First-principles data

SevenNet-l3i5 (machine-learned potential) predicts that CuIr2O6(100) surface (space group #136) (d_slab = 8.9 Å) has a surface energy per unit area of 1.18 J m⁻².

LDA predicts that Ba2O7V2(110) surface (space group #12) (d_slab = 18.5 Å) (remark: doubtful: it includes the strain energy of another functional's geometry) has a surface energy per unit area of 0.50 J m⁻².

PET-OMat-S (machine-learned potential) predicts that the (100) surface of Fe3Ni2 (space group Pmna) (8.0 Å film) has a surface energy per unit area of 2.14 J m⁻².

PBEsol gives AlCu2Y3(110) surface (space group #123) (d_slab = 7.3 Å) a surface energy per unit area of 1.25 J m⁻².